Computed values

harmonic transition-state theory on optB88-vdW//rev-vdW-DF2 predicts that splitting of MoO(OH)Cl2* into co-products MoOCl2* and OH* on the (321) face of molybdenum (remark: the same calculation in rev-vdW-DF2 missed its lab check on barriers; further bonds break past the saddle) has a log10 of the forward rate constant in s⁻¹ at 200 °C of 8.4, a log10 of the forward rate constant in s⁻¹ at 300 °C of 9.2, a log10 of the forward rate constant in s⁻¹ at 400 °C of 9.8 and a log10(k_rev/s⁻¹) at 300 °C, per site at unit coverages of 5.2.